With r2SCAN meta-GGA, we obtain for tungsten (Im-3m, cubic) (under uniaxial strain perpendicular to (100), in-plane lattice parameters fixed) a small-strain constrained modulus of 567 GPa.
With transition-state theory on optB88-vdW//r²SCAN+rVV10, we obtain for SiH3Cl adsorbed on clean Si(100)-p(2×2) with buckled dimers (lateral cell area 1.18 nm², under 10 Pa of gas) (remark: not checked against measurements) a log10 θeq of the intact molecule at 250 °C, neglecting reactions of -6.6.
With r2SCAN meta-GGA, we obtain for an Au-on-Si substitution in β-silicon nitride (ground-state structure at each charge state q) (remark: the supercell may bias an open shell's anisotropy; not checked against measurements) a sensitivity of the defect formation energy to biaxial tensile strain in the (001) plane, charge state -2, electron chemical potential at the VBM of -338 meV/%, a strain sensitivity of the defect formation energy under [100] uniaxial tensile stress, signed minimum over orientations (q = -2, Fermi level at VBM) of -195 meV/% and an upper limit over orientations of the formation energy vs. tensile strain slope, uniaxial stress along [100], charge -2, Fermi energy at the valence band edge of 8 meV/%.
Calculations on an adlayer of atomic Cl on Ni/Si-terminated NiSi(010) (axes b < a < c) (1.16 nm² cell) with rev-vdW-DF2 (remark: at best metastable in rev-vdW-DF2) yield a work function at an adsorbate density of 13.9 nm⁻² of 5.65 eV and a q_Bader per adsorbate (average, 13.9 nm⁻²) of -0.53 e.
Calculations on a B-on-C substitution complexed with a H interstitial defect in 4H-silicon carbide (4H polytype, charge -1, spin 1/2, on the quasi-cubic site of C, about Cs symmetry, nucleus: Si with 1 H at 1.70 Å, 3 C at 1.87 to 1.89 Å and 1 B at 1.99 Å, 1.7 Å from the atom with the most spin) with HSE06 hybrid DFT (remark: this charge is never the stable one; rough, as it's sensitive to the k-mesh; the isotropic part lacks core polarization) yield a smallest-magnitude principal value of the ²⁹Si hyperfine tensor of -124 MHz, a ²⁹Si principal hyperfine coupling constant (intermediate in magnitude) of -127 MHz and a ²⁹Si principal hyperfine coupling constant of largest magnitude of -137 MHz.
Calculations on the reaction Al-O + H2O → Al-OH + H-O of one molecule with one Al-O bond in Al3O3N with an amorphous structure (one 1.85 Å bond picked for low TS energy and forming Al–O–Al angles of 132° and 139°, with 4 O and 1 N on the attacked Al and 3 Al on the leaving O) with r²SCAN+rVV10 (remark: this method missed its lab check on reaction energies; a learned potential made the glass; other bonds change too; the search is unsure in glasses with a metal) yield an energy change on reaction, starting from the free gas and the gas-free glass (negative when favoured) of -0.59 eV.
With PBEsol (partly with r²SCAN force constants) + T-matrix and Boltzmann transport, we obtain for a Ge-on-Ga substitution in β-gallium oxide (1 × 10²⁰ defects per cm³ on tetrahedral gallium sites, each of charge +1, excluding scattering by free electrons and holes) (remark: the same calculation in r2SCAN missed its lab check on dopants that give free carriers; the defect's scattering is probably a little low; the longest shear waves are probably too slow) a mode-averaged phonon-defect scattering rate at 1 THz with only the interatomic force constants (IFCs) perturbed of 0.025 ns⁻¹.
With GGA-PBEsol, we obtain for diffusion of the Al vacancy along the Σ5 (210)[001] symmetric tilt grain boundary in CsCl-type NiAl (remark: not checked against measurements) a defect segregation energy, E_seg, from the NiAl bulk to the boundary (negative for attraction) of -0.27 eV.